Calculated properties

Within r2SCAN+U, CrO2 [Pnma] is found to have a R(450 nm) of 13 %, a R(550 nm) of 9 %, a R(633 nm) of 21 % and a R(650 nm) of 22 %.

Sr2Cu6ZnAl [C2/m] was studied in r2SCAN, where its real dielectric function ε_1(633 nm) equals -10 and its Im(ε) at 633 nm equals 10.

Within r2SCAN, ordered CaCu2In0.5Ga1.5 [P-4m2] is found to have an average volume per atom of 18.3 Å3/atom.

K3UTe4 [P2/c] was studied in r2SCAN+rVV10, where its K 3p electron count per atom (filled states) equals 6.0, its normalized first moment of the occupied K 3p projected density of states about the VBM equals -13.28 eV, its U 6d electron count per atom (filled states) equals 2.6, its U 5f electron count per atom (filled states) equals 2.9, its normalized first moment of the occupied U 5f projected density of states about the VBM equals -0.51 eV and its Te 5s electron count per atom (filled states) equals 1.7.

Within r2SCAN, Pd3In2P [Cmcm] is found to have an absorption cross section per unit volume of a small sphere in water from 400 to 700 nm of 19 μm²/μm³ and an absorption cross section per unit volume of a small sphere in water from 700 to 1350 nm of 6.3 μm²/μm³.

Within r2SCAN, TbGa2 [P6/mmm] is found to have a resistivity–mean free path product along the worst axis of 18.2 ×10⁻¹⁶ Ω m².

Within r2SCAN, Y6In2Al [P-62m] is found to have a site-resolved magnetic moment (In) of -0.06 Bohr magnetons and a site-resolved magnetic moment (Al) of -0.03 Bohr magnetons.

Within r2SCAN, ordered PtGa0.25Al0.75 [R3] is found to have an elastic tensor component C11 of 305 GPa, an elastic tensor component C12 of 149 GPa, an elastic tensor component C13 of 152 GPa, an elastic tensor component C33 of 308 GPa, an elastic tensor component C44 of 77.9 GPa and an elastic tensor component C14 of 3.4 GPa.

Ga5Sn [Immm] was studied in r2SCAN, where its colour parameter L* equals 96, its CIELAB a* equals -1, its yellowness (b*) equals 0.00 and its CIELAB chroma C* equals 1.

Within r2SCAN+rVV10, the Mössbauer signal from 121Sb nuclei in Rb4KCuSb2 [R-3m] is found to have a Sb IS vs. InSb of 1.09 mm/s, a Sb Mössbauer quadrupole coupling constant e²qQ of -0.05 mm/s, a principal EFG component V_zz at the Sb site of 0.104 ×10²¹ V/m² and a Sb quadrupolar asymmetry parameter η_Q of 0.00.

Within r2SCAN+rVV10, CoSI [C2/m] is found to have an in-plane electron effective mass of 0.66 mₑ, a DOS effective mass m_d* of the conduction band of 2.3 mₑ, a N_c at 300 K of 8.6e+19 per cm³, an energy offset of the second conduction band from the first of 0.17 eV, a hole effective mass of 1.3 mₑ and an effective hole mass in the layer plane of 1.2 mₑ.

Ti3Ni2IrAl3 [P-62m] was studied in r2SCAN, where its magnitude of the spin contribution to the titanium magnetic moment in the presence of SOC equals 0.28 Bohr magnetons, its magnitude of the spin contribution to the nickel magnetic moment in the presence of SOC equals 0.26 Bohr magnetons and its spin contribution to the total magnetic moment with SOC equals 1.68 μB per formula unit.

Within r2SCAN, Pd3Ag [Imm2] is found to have an average volume per atom of 15.5 Å3/atom.

Within r2SCAN, Ti3FeRh4 [C2/m] is found to have an average net Bader charge per Ti atom of 1.50 e, an average net Bader charge per Fe atom of 0.30 e and an average net Bader charge per Rh atom of -1.20 e.

Within r2SCAN+rVV10, C10H8Cl2MnN2 [Pban] is found to have a Pugh ratio (K/G) of 3.02, a speed of longitudinal sound waves of 4.53 km/s, a transverse speed of sound of 2.17 km/s, an average sound velocity of 2.44 km/s, a T_D of 328 K and a minimum lattice thermal conductivity of 1.0 W/m·K.

Within r2SCAN+rVV10, RaMg2Se3 [Immm] is found to have an average volume per atom of 26.9 Å3/atom.

Mg2CrV3O8 [R-3] was studied in r2SCAN+U, where its average net Bader charge per Mg atom equals 1.75 e, its average net Bader charge per Cr atom equals 1.85 e, its average net Bader charge per V atom equals 1.93 e and its average net Bader charge per O atom equals -1.39 e.

K2Mo2O5(SeO3)2 [Pnma] was studied in r2SCAN shifted to the HSE06 gap, where its refractive index along the a axis at 589 nm equals 2.12, its refractive index for 589 nm light polarised parallel to the b-axis equals 2.08 and its RI at 589 nm (along c) equals 1.96.

Within r2SCAN, ScFe2GaC [Cmcm] is found to have an elastic tensor component C44 of 39.2 GPa, an elastic tensor component C55 of 89.5 GPa and an elastic tensor component C66 of 55.0 GPa.

Mg2Rh2Zn [P4/mbm] was studied in r2SCAN, where its colour parameter L* equals 79, its CIELAB a* equals 2, its yellowness (b*) equals 7 and its CIELAB chroma C* equals 7.

Ti6ZnSn [Pm-3] was studied in r2SCAN, where its elastic tensor component C11 equals 202 GPa, its elastic tensor component C12 equals 67.8 GPa and its elastic tensor component C44 equals 58.5 GPa.

FeBO3 [Pnma] was studied in HSE06, where its theoretical bandgap energy equals 3.56 eV.

Ac3Zn2MnO9 [P-3m1] was studied in r2SCAN+U, where its magnetic moment per atom equals 0.27 μB per atom.

Within HSE06, BeCdSi2As4 [I-4] is found to have a theoretical bandgap energy of 1.81 eV.

Within r2SCAN+rVV10, La4Sb2AsTe [P2/m] is found to have a plasma frequency of 3.11 eV, a root mean square (RMS) electron velocity on the Fermi surface of 6.58 ×10⁵ m/s, a figure of merit ρ_0λ of 33.6 ×10⁻¹⁶ Ω m², a smallest principal plasma frequency of 3.04 eV, a maximum Drude plasma frequency of 3.15 eV and a ρλ along the most favorable axis of 32.5 ×10⁻¹⁶ Ω m².

Within r2SCAN shifted to the HSE06 gap, K2Zr(BO3)2 [R-3m] is found to have a static index of refraction (electronic only) of 1.72, an electronic dielectric constant of 2.95, an index of refraction n for 589 nm light of 1.74, a long-wavelength birefringence of 0.080, a 589 nm birefringence of 0.085 and an Abbe number (ν_d) of 49.

Zr2Ni6Zn [C2/m] was studied in r2SCAN, where its resistivity–mean free path product along the worst axis equals 22.5 ×10⁻¹⁶ Ω m².

V2Te3 [C2/m] was studied in r2SCAN+rVV10, where its heat of formation equals -0.54 eV/atom.

ZrIr6Si4 [P-6m2] was studied in r2SCAN, where its absorption cross section per unit volume of a small sphere in water from 400 to 700 nm equals 10 μm²/μm³ and its absorption cross section per unit volume of a small sphere in water from 700 to 1350 nm equals 4.3 μm²/μm³.

Within r2SCAN, MgHf4GaC2 [P-6m2] is found to have a plasma frequency of 4.04 eV, a root mean square (RMS) electron velocity on the Fermi surface of 5.45 ×10⁵ m/s, a figure of merit ρ_0λ of 17.7 ×10⁻¹⁶ Ω m², a smallest principal plasma frequency of 1.50 eV, a maximum Drude plasma frequency of 4.83 eV and a ρλ along the most favorable axis of 12.8 ×10⁻¹⁶ Ω m².

SrLa2YRu [P4/mmm] was studied in r2SCAN, where its density of electronic states at ε_F equals 0.89 per eV per atom.

Zr3Ti2Si3 [P6_3/mcm] was studied in r2SCAN, where its average Bader volume per Zr atom equals 16.5 Å^3, its average Bader volume per Ti atom equals 11.1 Å^3 and its average Bader volume per Si atom equals 22.8 Å^3.